First-principles data

Task: estimate the PBEsol against the same mixture relaxed again result for K₃Au in Cmcm, no. 63 (compare: mixture).
Answer: PBEsol energy relative to the mixture of competing phases 13 meV atom⁻¹

Q: What does PBEsol against the same mixture relaxed again give for RaZn₇Sc₁₆O₃₂ in P4̄3m, no. 215 (compare: mixture)?
A: The PBEsol energy relative to the mixture of competing phases is 58 meV atom⁻¹.

Q: What does PBEsol against the same mixture relaxed again give for Heusler Fe₂TiAl (compare: mixture)?
A: The PBEsol energy relative to the mixture of competing phases is -128 meV atom⁻¹.

Q: What does PBEsol against the same mixture relaxed again give for Ti2Ni-type Hf₂Co (compare: mixture)?
A: The PBEsol energy relative to the mixture of competing phases is -32 meV atom⁻¹.

Q: What does PBEsol against the same mixture relaxed again give for NbV₃O₁₀ in P2₁, no. 4 (compare: mixture)?
A: The PBEsol energy relative to the mixture of competing phases is 16 meV atom⁻¹.

Task: estimate the PBEsol against the same mixture relaxed again result for CsBa₁₁Th₄Au₂₄Zn₈ in P6/mmm, no. 191 (compare: mixture).
Answer: PBEsol energy relative to the mixture of competing phases 15 meV atom⁻¹

Task: estimate the PBEsol against the same mixture result for RaIrAl4 in Pmma (compare: mixture).
Answer: PBEsol energy relative to the mixture of competing phases 38 meV atom⁻¹

Q: What does PBEsol against the same mixture give for skutterudite nickel triphosphide (compare: mixture)?
A: The PBEsol energy relative to the mixture of competing phases is -41 meV atom⁻¹.

Task: estimate the PBEsol against the same mixture relaxed again result for PbB2O4 in Pbcn (compare: mixture).
Answer: PBEsol energy relative to the mixture of competing phases 53 meV atom⁻¹

Task: estimate the PBEsol against the same mixture relaxed again result for Sc4Hf2Ta4SnC8 in P2/m (compare: mixture).
Answer: PBEsol energy relative to the mixture of competing phases 59 meV atom⁻¹

Task: estimate the PBEsol against the same mixture relaxed again result for K₂Ba₅F₁₂ in R3̄m, no. 166 (compare: mixture).
Answer: PBEsol energy relative to the mixture of competing phases 23 meV atom⁻¹

Task: estimate the PBEsol against the same mixture relaxed again result for NaHgVO₄ in Imma, no. 74 (compare: mixture).
Answer: PBEsol energy relative to the mixture of competing phases 50 meV atom⁻¹

Q: What does PBEsol against the same mixture relaxed again give for SrLa7Zr6N14 in R-3 (compare: mixture)?
A: The PBEsol energy relative to the mixture of competing phases is 30 meV atom⁻¹.

Q: What does PBEsol against the same mixture relaxed again give for Ta4Ag3Al4C2 in P-3m1 (compare: mixture)?
A: The PBEsol energy relative to the mixture of competing phases is 22 meV atom⁻¹.

Q: What does PBEsol against the same mixture relaxed again give for CsTa₃Si₆N₁₂ in P6̄2m, no. 189 (compare: mixture)?
A: The PBEsol energy relative to the mixture of competing phases is 7 meV atom⁻¹.

Task: estimate the PBEsol against the same mixture relaxed again result for K₂Hf₄Zr₂C₃O₆ in C2/m, no. 12 (compare: mixture).
Answer: PBEsol energy relative to the mixture of competing phases 40 meV atom⁻¹

Task: estimate the PBEsol against the same mixture relaxed again result for Ba₂La₂Cu₅Au in P3̄m1, no. 164 (compare: mixture).
Answer: PBEsol energy relative to the mixture of competing phases 28 meV atom⁻¹

Task: estimate the PBEsol against the same mixture relaxed again result for Cs₂Ba₄CuZn₄Ge₄Si₂₅ in I4̄, no. 82 (compare: mixture).
Answer: PBEsol energy relative to the mixture of competing phases 9 meV atom⁻¹

Task: estimate the PBEsol against the same mixture relaxed again result for Y₃Ni₈Ge₈ in I4/mmm, no. 139 (compare: mixture).
Answer: PBEsol energy relative to the mixture of competing phases 49 meV atom⁻¹

Q: What does PBEsol against the same mixture give for BeAl4B2O10 in P21/c (compare: mixture)?
A: The PBEsol energy relative to the mixture of competing phases is 26 meV atom⁻¹.

Q: What does PBEsol against the same mixture relaxed again give for Cs2Ba25Ti2O28 in P4mm (compare: mixture)?
A: The PBEsol energy relative to the mixture of competing phases is 27 meV atom⁻¹.

Q: What does PBEsol against the same mixture relaxed again give for MgGe(BO3)2 in R-3 (compare: mixture)?
A: The PBEsol energy relative to the mixture of competing phases is 6 meV atom⁻¹.

Task: estimate the PBEsol against the same mixture relaxed again result for Zr₃₆Ni₁₁N₁₂Po in Pmm2, no. 25 (compare: mixture).
Answer: PBEsol energy relative to the mixture of competing phases 23 meV atom⁻¹

Task: estimate the PBEsol against the same mixture relaxed again result for SrCa₂N₂ in C2/m, no. 12 (compare: mixture).
Answer: PBEsol energy relative to the mixture of competing phases 34 meV atom⁻¹

Task: estimate the PBEsol against the same mixture relaxed again result for Co₂GeSi in P2₁, no. 4 (compare: mixture).
Answer: PBEsol energy relative to the mixture of competing phases 16 meV atom⁻¹

Q: What does PBEsol against the same mixture give for Sm3Ru4Ge13 in Pm-3n (compare: mixture)?
A: The PBEsol energy relative to the mixture of competing phases is 1 meV atom⁻¹.

Task: estimate the PBEsol against the same mixture relaxed again result for Cr₂SnF₈ in P1̄, no. 2 (compare: mixture).
Answer: PBEsol energy relative to the mixture of competing phases 2 meV atom⁻¹

Task: estimate the PBEsol against the same mixture relaxed again result for NaCu6Rh9O18 in P31m (compare: mixture).
Answer: PBEsol energy relative to the mixture of competing phases 20 meV atom⁻¹

Task: estimate the PBEsol against the same mixture relaxed again result for Lu₂Hf₂N in P3̄m1, no. 164 (compare: mixture).
Answer: PBEsol energy relative to the mixture of competing phases 97 meV atom⁻¹

Q: What does PBEsol against the same mixture give for ErRu₃Si₂ in Imma, no. 74 (compare: mixture)?
A: The PBEsol energy relative to the mixture of competing phases is 87 meV atom⁻¹.